Calculated properties

* Co(acac)2 adsorbed on Si-terminated CoSi2(111) precovered with 4.0 CH3 per nm², 1.49 nm² cell, acac: acetylacetonate: rev-vdW-DF2 (remark: the surface itself rearranges) smallest bond length between Co of the adsorbate and Si of the surface 2.21 Å, shortest Co_ads–Co_surf distance 2.63 Å, smallest bond length between C of the adsorbate and Co of the surface 2.05 Å, smallest bond length between O of the adsorbate and Si of the surface 1.75 Å, smallest bond length between C of the adsorbate and Si of the surface 2.02 Å, length of the longest C-C bond within the adsorbed species 1.53 Å